Calculations on regular Zr-O bond near the a-ZrO2/a-SiO2 interface (2.1 Å into the amorphous ZrO2 from interface 1, total charge 0, reaction: Zr-O + H2 → Zr-H + H-O) with RPBE (remark: one path at one site in one model; not checked against measurements) yield an energy of the initial state with respect to the neutral site plus free H2 of 0.28 eV, a ΔETS vs. neutral site + H2(g) of 2.54 eV and a ΔEFS vs. neutral site + H2(g) of 2.21 eV.
Calculations on regular Al-O bond near the a-Al2O3/a-InGaZnO4 interface (0.8 Å into the amorphous Al2O3 from interface 2, total charge 0, reaction: Al-O + H2 → Al-H + H-O) with RPBE (remark: one path at one site in one model; not checked against measurements) yield an energy of the initial state with respect to the neutral site plus free H2 of 1.21 eV and a ΔEFS vs. neutral site + H2(g) of 1.69 eV.